{"formula": "AlNb5Ru6", "sg": "Immm, No. 71", "xc": "r²SCAN", "number of electrons in occupied 4d states per Nb atom": 4.0, "occupied Nb 4d band centre relative to E_F [eV]": -3.32, "number of electrons in occupied 4d states per Ru atom": 7.3, "occupied Ru 4d band centre relative to E_F [eV]": -3.27, "number of electrons in occupied 3p states per Al atom": 2.2, "occupied Al 3p band centre relative to E_F [eV]": -3.97}
{"formula": "C34H28S2", "sg": "P-1, No. 2", "xc": "r2SCAN+rVV10", "number of electrons in occupied 2p states per C atom": 3.1, "normalized first moment of the occupied C 2p projected density of states about the VBM [eV]": -5.85, "number of electrons in occupied 1s states per H atom": 0.7, "normalized first moment of the occupied H 1s projected density of states about the VBM [eV]": -5.94, "number of electrons in occupied 3p states per S atom": 3.9, "normalized first moment of the occupied S 3p projected density of states about the VBM [eV]": -4.44}
{"formula": "CoCr5Rh6", "sg": "Immm, No. 71", "xc": "r²SCAN", "number of electrons in occupied 3d states per Cr atom": 4.9, "occupied Cr 3d band centre relative to E_F [eV]": -1.99, "number of electrons in occupied 3d states per Co atom": 7.6, "occupied Co 3d band centre relative to E_F [eV]": -2.92, "number of electrons in occupied 4d states per Rh atom": 8.3, "occupied Rh 4d band centre relative to E_F [eV]": -2.88}
{"formula": "MgPd2In6", "sg": "C2/m", "xc": "r²SCAN", "number of electrons in occupied 4d states per Pd atom": 9.4, "occupied Pd 4d band centre relative to E_F [eV]": -3.58, "number of electrons in occupied 5s states per In atom": 1.2, "occupied In 5s band centre relative to E_F [eV]": -5.34, "number of electrons in occupied 5p states per In atom": 2.0, "occupied In 5p band centre relative to E_F [eV]": -3.25}
{"formula": "CoGe2SrZn", "sg": "I-4m2, No. 119", "xc": "r²SCAN", "number of electrons in occupied 4p states per Ge atom": 3.6, "occupied Ge 4p band centre relative to E_F [eV]": -2.94}
{"formula": "CsLiUP2S8", "sg": "R-3c", "xc": "r2SCAN+rVV10", "number of electrons in occupied 5p states per Cs atom": 6.0, "normalized first moment of the occupied Cs 5p projected density of states about the VBM [eV]": -8.37, "number of electrons in occupied 6d states per U atom": 2.3, "number of electrons in occupied 5f states per U atom": 2.8, "normalized first moment of the occupied U 5f projected density of states about the VBM [eV]": -0.56, "number of electrons in occupied 3p states per P atom": 2.8}
{"formula": "Al2TiI4Br4", "sg": "C2/m", "xc": "r2SCAN+U+rVV10", "number of electrons in occupied 3p states per Al atom": 1.6, "number of electrons in occupied 3d states per Ti atom": 2.7, "normalized first moment of the occupied Ti 3d projected density of states about the VBM [eV]": -0.90, "number of electrons in occupied 5p states per I atom": 5.2, "normalized first moment of the occupied I 5p projected density of states about the VBM [eV]": -2.59, "number of electrons in occupied 4p states per Br atom": 5.4}
{"formula": "C10H24ClGaN2O2", "sg": "P-1", "xc": "r2SCAN+rVV10", "number of electrons in occupied 4p states per Ga atom": 0.9, "normalized first moment of the occupied Ga 4p projected density of states about the VBM [eV]": -3.43, "number of electrons in occupied 2p states per C atom": 3.0, "normalized first moment of the occupied C 2p projected density of states about the VBM [eV]": -4.97, "number of electrons in occupied 2p states per O atom": 4.8, "normalized first moment of the occupied O 2p projected density of states about the VBM [eV]": -2.33}
{"formula": "LaCrO3", "sg": "Pnma", "xc": "r2SCAN+U", "number of electrons in occupied 2p states per O atom": 4.9, "normalized first moment of the occupied O 2p projected density of states about the VBM [eV]": -3.16}
{"formula": "CoNi2PdAl4", "sg": "R-3m", "xc": "r²SCAN", "number of electrons in occupied 3p states per Al atom": 2.3, "occupied Al 3p band centre relative to E_F [eV]": -4.45}
{"formula": "Co4Ni3V2", "sg": "C2/m, No. 12", "xc": "r²SCAN", "number of electrons in occupied 3d states per V atom": 4.0, "occupied V 3d band centre relative to E_F [eV]": -2.47, "number of electrons in occupied 3d states per Co atom": 7.8, "occupied Co 3d band centre relative to E_F [eV]": -2.69, "number of electrons in occupied 3d states per Ni atom": 8.8, "occupied Ni 3d band centre relative to E_F [eV]": -2.41}
{"formula": "C15H13BrCl2N2O3", "sg": "P-1, No. 2", "xc": "r2SCAN+rVV10", "number of electrons in occupied 2p states per N atom": 3.7, "normalized first moment of the occupied N 2p projected density of states about the VBM [eV]": -5.12, "number of electrons in occupied 4p states per Br atom": 5.0, "normalized first moment of the occupied Br 4p projected density of states about the VBM [eV]": -2.28, "number of electrons in occupied 3p states per Cl atom": 5.0, "normalized first moment of the occupied Cl 3p projected density of states about the VBM [eV]": -3.46}